intermetallic YPdGa2 [Cmcm] | r²SCAN | elastic stiffness constant C11: 187 GPa | elastic stiffness constant C12: 68.3 GPa | elastic stiffness constant C13: 94.1 GPa | elastic stiffness constant C22: 183 GPa | elastic stiffness constant C23: 59.1 GPa | elastic stiffness constant C33: 155 GPa
intermetallic Mg7Ga5 [C2/m] | r²SCAN (remark: elastically unstable) | elastic stiffness constant C46: -7.5 GPa
C9H10NO12Pr [P-1] | r2SCAN+rVV10 | elastic stiffness constant C11: 33.9 GPa | elastic stiffness constant C12: 23.4 GPa | elastic stiffness constant C13: 29.8 GPa | elastic stiffness constant C22: 82.4 GPa | elastic stiffness constant C23: 19.2 GPa | elastic stiffness constant C33: 78.9 GPa
Co7NiP4 [Pm] | r²SCAN | elastic stiffness constant C46: 2.6 GPa
MnFeP2 [Pmc21] | r²SCAN | elastic stiffness constant C44: 154 GPa | elastic stiffness constant C55: 147 GPa | elastic stiffness constant C66: 134 GPa
intermetallic Ca2NiPdZn [Imm2] | r²SCAN | elastic stiffness constant C44: 22.9 GPa | elastic stiffness constant C55: 42.4 GPa | elastic stiffness constant C66: 25.8 GPa
thulium(III) telluride [Fddd] | r2SCAN+rVV10 | elastic stiffness constant C44: 21.8 GPa | elastic stiffness constant C55: 31.2 GPa | elastic stiffness constant C66: 22.5 GPa
intermetallic VNiPd [C2/m] | r²SCAN | elastic stiffness constant C11: 315 GPa | elastic stiffness constant C12: 182 GPa | elastic stiffness constant C13: 127 GPa | elastic stiffness constant C22: 270 GPa | elastic stiffness constant C23: 201 GPa | elastic stiffness constant C33: 230 GPa
ZnInGaTeS3 [P1] | r2SCAN+rVV10 | elastic stiffness constant C11: 60.4 GPa | elastic stiffness constant C12: 32.5 GPa | elastic stiffness constant C13: 37.2 GPa | elastic stiffness constant C22: 62.6 GPa | elastic stiffness constant C23: 37.5 GPa | elastic stiffness constant C33: 63.7 GPa
barium tellurate [I41/a] | r²SCAN | elastic stiffness constant C16: -12.7 GPa
intermetallic Pt2InAl [P63/mmc] | r²SCAN | elastic stiffness constant C11: 250 GPa | elastic stiffness constant C12: 139 GPa | elastic stiffness constant C13: 131 GPa | elastic stiffness constant C33: 175 GPa | elastic stiffness constant C44: 74.7 GPa
zirconium tetrachloride [Pca21] | r2SCAN+rVV10 | elastic stiffness constant C11: 39.6 GPa | elastic stiffness constant C12: 10.5 GPa | elastic stiffness constant C13: 4.2 GPa | elastic stiffness constant C22: 21.4 GPa | elastic stiffness constant C23: 5.4 GPa | elastic stiffness constant C33: 23.5 GPa
intermetallic Fe14ZnAl [P4/mmm] | r²SCAN | elastic stiffness constant C11: 190 GPa | elastic stiffness constant C12: 168 GPa | elastic stiffness constant C13: 133 GPa | elastic stiffness constant C33: 220 GPa | elastic stiffness constant C44: 104 GPa | elastic stiffness constant C66: 111 GPa
intermetallic Y5Zr [Cm] | r²SCAN | elastic stiffness constant C11: 82.3 GPa | elastic stiffness constant C12: 23.5 GPa | elastic stiffness constant C13: 27.3 GPa | elastic stiffness constant C22: 92.0 GPa | elastic stiffness constant C23: 27.9 GPa | elastic stiffness constant C33: 85.8 GPa
C10H8Br2N2Pb [C2/c] | r2SCAN+rVV10 | elastic stiffness constant C11: 14.3 GPa | elastic stiffness constant C12: 7.2 GPa | elastic stiffness constant C13: 11.3 GPa | elastic stiffness constant C22: 29.7 GPa | elastic stiffness constant C23: 9.6 GPa | elastic stiffness constant C33: 17.3 GPa
RbCr(C2O4)2·2H2O [C2/m] | r2SCAN+U | elastic stiffness constant C44: 11.7 GPa | elastic stiffness constant C55: 14.7 GPa | elastic stiffness constant C66: 10.1 GPa | elastic stiffness constant C15: -6.6 GPa | elastic stiffness constant C25: 4.7 GPa | elastic stiffness constant C35: -14.3 GPa
hafnium zirconium silicide (HfZr3Si4) [Pm] | r²SCAN | elastic stiffness constant C11: 318 GPa | elastic stiffness constant C12: 77.0 GPa | elastic stiffness constant C13: 80.8 GPa | elastic stiffness constant C22: 258 GPa | elastic stiffness constant C23: 113 GPa | elastic stiffness constant C33: 247 GPa
calcium indium silicide (Ca2In3Si2) [C2/m] | r²SCAN | elastic stiffness constant C44: 42.4 GPa | elastic stiffness constant C55: 23.8 GPa | elastic stiffness constant C66: 28.5 GPa | elastic stiffness constant C15: 3.6 GPa | elastic stiffness constant C25: -8.6 GPa | elastic stiffness constant C35: 14.6 GPa
cobalt chromium fluoride (CoCrF6) [P-1] | r2SCAN+U | elastic stiffness constant C45: -3.6 GPa | elastic stiffness constant C46: -1.0 GPa | elastic stiffness constant C56: -31.5 GPa
CaCu2GeS4 [I-42m] | r²SCAN | elastic stiffness constant C11: 104 GPa | elastic stiffness constant C12: 68.8 GPa | elastic stiffness constant C13: 59.3 GPa | elastic stiffness constant C33: 57.4 GPa | elastic stiffness constant C44: 25.6 GPa | elastic stiffness constant C66: 16.4 GPa
SnOF2 [P21] | r²SCAN | elastic stiffness constant C11: 122 GPa | elastic stiffness constant C12: 54.3 GPa | elastic stiffness constant C13: 68.7 GPa | elastic stiffness constant C22: 173 GPa | elastic stiffness constant C23: 64.2 GPa | elastic stiffness constant C33: 156 GPa
Hf2MnSi2 [P4/mbm] | r²SCAN | elastic stiffness constant C11: 238 GPa | elastic stiffness constant C12: 60.3 GPa | elastic stiffness constant C13: 111 GPa | elastic stiffness constant C33: 245 GPa | elastic stiffness constant C44: 141 GPa | elastic stiffness constant C66: 107 GPa
La5MgGa4 [P4/mmm] | r²SCAN | elastic stiffness constant C11: 69.3 GPa | elastic stiffness constant C12: 38.2 GPa | elastic stiffness constant C13: 40.9 GPa | elastic stiffness constant C33: 64.6 GPa | elastic stiffness constant C44: 38.3 GPa | elastic stiffness constant C66: 33.7 GPa
intermetallic ZrTiMo [Imma] | r²SCAN | elastic stiffness constant C11: 252 GPa | elastic stiffness constant C12: 90.0 GPa | elastic stiffness constant C13: 132 GPa | elastic stiffness constant C22: 202 GPa | elastic stiffness constant C23: 114 GPa | elastic stiffness constant C33: 196 GPa
AlTa6C3S6 [C2/m] | r²SCAN | elastic stiffness constant C44: 65.6 GPa | elastic stiffness constant C55: 68.9 GPa | elastic stiffness constant C66: 106 GPa | elastic stiffness constant C15: 15.2 GPa | elastic stiffness constant C25: -8.8 GPa | elastic stiffness constant C35: 0.9 GPa
C4H12CaO10 [P-1] | r2SCAN+rVV10 | elastic stiffness constant C45: -2.6 GPa | elastic stiffness constant C46: 4.7 GPa | elastic stiffness constant C56: -3.3 GPa
Mg2(AsO4)F [Cc] | r²SCAN | elastic stiffness constant C44: 59.1 GPa | elastic stiffness constant C55: 58.9 GPa | elastic stiffness constant C66: 43.7 GPa | elastic stiffness constant C15: 3.7 GPa | elastic stiffness constant C25: 4.7 GPa | elastic stiffness constant C35: 15.5 GPa
strontium antimonide (SrSb2) [P21/m] | r2SCAN+rVV10 | elastic stiffness constant C44: 28.1 GPa | elastic stiffness constant C55: 13.1 GPa | elastic stiffness constant C66: 35.6 GPa | elastic stiffness constant C15: -6.0 GPa | elastic stiffness constant C25: 3.8 GPa | elastic stiffness constant C35: -5.8 GPa
ZnS2O7 [P-1] | r²SCAN | elastic stiffness constant C44: 22.4 GPa | elastic stiffness constant C55: 28.2 GPa | elastic stiffness constant C66: 19.3 GPa | elastic stiffness constant C14: -2.7 GPa | elastic stiffness constant C15: -2.6 GPa | elastic stiffness constant C16: -16.1 GPa
Zr12CuAl3 [P4/mmm] | r²SCAN | elastic stiffness constant C11: 149 GPa | elastic stiffness constant C12: 77.5 GPa | elastic stiffness constant C13: 78.0 GPa | elastic stiffness constant C33: 147 GPa | elastic stiffness constant C44: 59.1 GPa | elastic stiffness constant C66: 62.4 GPa
intermetallic Sc6Ru5Cu [Immm] | r²SCAN | elastic stiffness constant C44: 48.5 GPa | elastic stiffness constant C55: 79.2 GPa | elastic stiffness constant C66: 48.4 GPa
C3H6AuIN2S [P21/c] | r2SCAN+rVV10 | elastic stiffness constant C44: 8.4 GPa | elastic stiffness constant C55: 13.3 GPa | elastic stiffness constant C66: 7.3 GPa | elastic stiffness constant C15: -3.3 GPa | elastic stiffness constant C25: 4.8 GPa | elastic stiffness constant C35: -2.7 GPa